First-principles data

| Formula | Theory | Remark | Thermochemical threshold energy at 0 K [eV] |
|---|---|---|---|
| the gas-phase dissociative ionization e⁻ + SnH2Br → SnH2 + Br⁺ + 2 e⁻ | r²SCAN-D4//ωB97X-D3(BJ) | not checked against measurements | 14.36 |